We ran r2SCAN meta-GGA on Sn₅Ge₄ (space group P3̄m1, no. 164) and found that its formation enthalpy is 0.04 eV per atom.
When 2H-BaCoO3 (space group P63/mmc) is calculated with r2SCAN+U, the degree of spin polarisation of a current flowing in the best direction is 0.00 %, the largest altermagnetic band splitting is 0.00 eV, the average altermagnetic spin splitting is 0.000 eV and the energy of the lowest non-altermagnetic order relative to the lowest altermagnetic order is -29.0 meV per magnetic atom.